First-principles data

cubic PbZrO3 (space group Pm-3m) was studied in evGW0@r2SCAN, where its computed E_gap equals 2.76 eV.